[B3LYP-D4/C-PCM with 12 explicit outer waters] aqueous [Hf(C3H4O3)(OH)4]²⁻, octahedral, singlet, ligand bound by 1 alcohol O and 1 carboxyl O; ligand, in any protonation state: L-lactate: mean bond length from Hf to the ligand's alcohol O = 2.081 Å, mean bond length from Hf to the ligand's carboxyl O = 2.235 Å, mean bond length from Hf to hydroxide = 2.097 Å, number of hydrogen bonds donated to the outer waters = 2, number of hydrogen bonds accepted from the outer waters = 10